Calculated properties

[r²SCAN] (101)-oriented CoTa₄P surface (P4/mcc, No. 124), 3.8-Å-thick slab: vacuum work function = 4.1 eV
[HSE12] (001)-oriented Sn₂RhLa surface (Cmcm, No. 63), 6.9-Å-thick slab: vacuum work function = 4.1 eV
[GGA-PBEsol] Ag2Al (P4/nmm), (001) surface, 12.0 Å film: vacuum work function = 4.6 eV
[GGA-PBEsol] (112̄0)-oriented CuRh₃ surface (R3̄m, No. 166), 6.7-Å-thick slab: vacuum work function = 4.7 eV
[r²SCAN] (100)-oriented AgPd₆Mn₂ surface (C2/m, No. 12), 4.1-Å-thick slab (remark: not the ground state): vacuum work function = 4.3 eV
[HSE] (010)-oriented PdSr₂Ba₃ surface (Immm, No. 71), 9.3-Å-thick slab: vacuum work function = 2.4 eV
[r²SCAN] (110)-oriented AlIr₃V₂ surface (P4/mmm, No. 123), 3.9-Å-thick slab: vacuum work function = 4.9 eV
[GGA-PBEsol] (001)-oriented Pt₂Fe surface (I4/mmm, No. 139), 11.3-Å-thick slab: vacuum work function = 5.3 eV
[HISS] (100)-oriented YGeS surface (I4/mmm, No. 139), 5.6-Å-thick slab: vacuum work function = 4.2 eV
[GGA-PBEsol] (110)-oriented RuHfSc₄ surface (P4/mmm, No. 123), 4.5-Å-thick slab: vacuum work function = 3.5 eV
[r²SCAN] (100)-oriented SnGaIr₂Ba surface (P4/nmm, No. 129), 4.4-Å-thick slab (remark: doubtful): vacuum work function = 2.8 eV
[GGA-PBEsol] (112̄0)-oriented BiSnIn₂Au surface (P3m1, No. 156), 6.8-Å-thick slab: vacuum work function = 4.0 eV